First-principles data

Ga4BiAs3 (P-43m) | r²SCAN+rVV10 | magnetic moment 0.00 μB per atom